O at the Σ13 (431)[-111] symmetric tilt grain boundary in fcc Cu, substituting for Cu, 1.02 solute atoms per nm² by r2SCAN + Landauer transport (remark: this method missed its lab check on pure metals' clean boundaries; may not be converged) → specific resistance added to the clean boundary's 0.14 fΩ m², specific resistance 0.281 fΩ m², mean electron reflection probability 24.5 %, Landauer conductance per area 0.8734 ×10¹⁵ S/m²
Si at the Σ7 (321)[-111] symmetric tilt grain boundary in bcc Mo, substituting for Mo, 1.08 solute atoms per nm² by PBEsol + Landauer transport (remark: the same calculation in r2SCAN missed its lab check on pure metals' clean boundaries; may not be converged) → specific resistance added to the clean boundary's 0.077 fΩ m², specific resistance 0.816 fΩ m², mean electron reflection probability 50.1 %, Landauer conductance per area 0.6147 ×10¹⁵ S/m²
Ni at the (10-12)[1-210] symmetric tilt grain boundary in hcp Ru, substituting for Ru, 1.46 solute atoms per nm² by PBEsol + Landauer transport (remark: the same calculation in r2SCAN missed its lab check on pure metals' clean boundaries; may not be converged) → specific resistance added to the clean boundary's -0.021 fΩ m², specific resistance 0.523 fΩ m², mean electron reflection probability 47.5 %, Landauer conductance per area 0.9092 ×10¹⁵ S/m²